r2SCAN run on Mo at the fcc Cu Σ27 (115) symmetric tilt boundary about [1-10], with 1.0 solute atoms per square nanometre (remark: this method missed its lab check; may depend on the cell's size) finished: strongest-binding-site segregation energy, relative to the most stable site in bulk Cu (negative if bound) = -0.46 eV